Ba₃As₂S₈ (space group P3̄m1), ε_biax = +1.5% in the (0001) plane; r2SCAN meta-GGA; threshold energy for strong absorption (10 per micrometer) 3.395 eV; optical reflectivity at a wavelength of 589 nm 18.59 %; n(589 nm) 2.515; absorption index k at 589 nm 0.024; n(193 nm) 2.319; absorption index k at 193 nm 1.651
BaTaSbO6 (space group P312); HLE17; threshold energy for strong absorption (10 per micrometer) 4.051 eV; optical reflectivity at a wavelength of 589 nm 10.89 %; n(589 nm) 1.985; absorption index k at 589 nm 0.000; n(193 nm) 1.806; absorption index k at 193 nm 0.649
Ga₇P₂As₃Sb₂ (space group Cm); HSE06 hybrid DFT; threshold energy for strong absorption (10 per micrometer) 2.400 eV; optical reflectivity at a wavelength of 589 nm 34.89 %; n(589 nm) 3.868; absorption index k at 589 nm 0.255; n(193 nm) 1.476; absorption index k at 193 nm 2.836
As₄Se₂S₃ (space group C2/c); r2SCAN+rVV10; threshold energy for strong absorption (10 per micrometer) 1.745 eV; optical reflectivity at a wavelength of 589 nm 35.23 %; n(589 nm) 3.673; n(193 nm) 1.933; absorption index k at 193 nm 1.786
Mg₂Ti₂Ir₂InAl (space group P4̄m2), ε_biax = -0.5% in the (001) plane; HSEsol; threshold energy for strong absorption (10 per micrometer) 1.868 eV; optical reflectivity at a wavelength of 589 nm 53.44 %; n(589 nm) 6.093; absorption index k at 589 nm 1.427; n(193 nm) 1.641; absorption index k at 193 nm 2.749
Zn₂Cd₂S₂SeTe (space group C2); r2SCAN meta-GGA; threshold energy for strong absorption (10 per micrometer) 2.983 eV; optical reflectivity at a wavelength of 589 nm 22.25 %; n(589 nm) 2.760; absorption index k at 589 nm 0.246; n(193 nm) 1.972; absorption index k at 193 nm 1.976
NaGaTe₂ (space group P4̄m2), ε_biax = -1% in the (001) plane; r2SCAN meta-GGA; threshold energy for strong absorption (10 per micrometer) 2.639 eV; optical reflectivity at a wavelength of 589 nm 22.26 %; n(589 nm) 2.780; absorption index k at 589 nm 0.117; n(193 nm) 1.756; absorption index k at 193 nm 2.145
Ca₃In₂O₆ (space group I4/mmm), external pressure of 12 GPa; RS-DDH; threshold energy for strong absorption (10 per micrometer) 5.123 eV; optical reflectivity at a wavelength of 589 nm 8.888 %; n(589 nm) 1.849; absorption index k at 589 nm 0.000; n(193 nm) 2.153; absorption index k at 193 nm 0.192
Pb₅SnS₃Te₃ (space group P3m1); GW (G0W0@r2SCAN); threshold energy for strong absorption (10 per micrometer) 1.619 eV; optical reflectivity at a wavelength of 589 nm 55.42 %; n(589 nm) 6.154; absorption index k at 589 nm 2.011; n(193 nm) 1.026; absorption index k at 193 nm 1.581
CsNbN₂ (space group Fd3̄m); TASK; threshold energy for strong absorption (10 per micrometer) 2.682 eV; optical reflectivity at a wavelength of 589 nm 21.22 %; n(589 nm) 2.708; absorption index k at 589 nm 0.001; n(193 nm) 2.100; absorption index k at 193 nm 0.697
LaSc₃O₆ (space group R3̄); HSE06 hybrid DFT; threshold energy for strong absorption (10 per micrometer) 6.106 eV; optical reflectivity at a wavelength of 589 nm 10.09 %; n(589 nm) 1.931; absorption index k at 589 nm 0.000; n(193 nm) 2.624; absorption index k at 193 nm 0.336
moly disulfide (space group P6̄m2); evGW@r2SCAN; threshold energy for strong absorption (10 per micrometer) 2.490 eV; optical reflectivity at a wavelength of 589 nm 34.46 %; n(589 nm) 3.843; n(193 nm) 2.607; absorption index k at 193 nm 2.529 [measured: MoS2 (hexagonal, P63/mmc): refractive index = 4.7 (at 589 nm, single value for anisotropic crystal)]
MgMoN2 (space group P63/mmc), +3% shear strain between [11-20] and [0001]; DD-RSH-CAM; threshold energy for strong absorption (10 per micrometer) 2.899 eV; optical reflectivity at a wavelength of 589 nm 31.16 %; n(589 nm) 3.527; absorption index k at 589 nm 0.000; n(193 nm) 3.104; absorption index k at 193 nm 1.875
bismuth oxyselenide (space group I4/mmm); r2SCAN meta-GGA; threshold energy for strong absorption (10 per micrometer) 2.014 eV; optical reflectivity at a wavelength of 589 nm 37.59 %; n(589 nm) 4.068; absorption index k at 589 nm 0.625; n(193 nm) 1.086; absorption index k at 193 nm 2.122
Mg2Hg2Se3S (space group Pm); r2SCAN meta-GGA; threshold energy for strong absorption (10 per micrometer) 2.210 eV; optical reflectivity at a wavelength of 589 nm 23.34 %; n(589 nm) 2.805; absorption index k at 589 nm 0.399; n(193 nm) 2.300; absorption index k at 193 nm 1.441
LaF3 (space group P63/mmc); GW (G0W0@PBEsol); threshold energy for strong absorption (10 per micrometer) 11.10 eV; optical reflectivity at a wavelength of 589 nm 5.078 %; n(589 nm) 1.582; absorption index k at 589 nm 0.000; n(193 nm) 1.657; absorption index k at 193 nm 0.000 [measured: LaF3 (P-3c1): refractive index = 1.639 (single crystal, at 325 nm, 300 K)]